Computed values

According to PET-MAD-S 1.6 (machine-learned potential), Ba2 Pt1 Se1 (P4/mmm) has an arithmetic mean of the Voigt and Reuss shear moduli of 22.00 GPa, a Young's modulus E in the Hill approximation of 55.79 GPa, an elastic stiffness constant C11 of 70.05 GPa, an elastic stiffness constant C12 of 37.42 GPa, an elastic stiffness constant C13 of 14.49 GPa and an elastic stiffness constant C33 of 88.07 GPa.

At the r2SCAN meta-GGA level, B2 C1 Te1 (I-42d) shows a conduction-band effective mass of 0.26 mₑ.

According to HSE06 hybrid DFT, Ba2 In1 Ni2 (R-3m) (P = 4 GPa) has a volume per atom of 28.9 Å³ per atom.

According to HSE06+D3, SiH3Br (silyl bromide) (Pmn2_1) has a wavenumber of the lowest-lying optical phonon at the Brillouin zone centre (negative if imaginary) of 25.53 1/cm.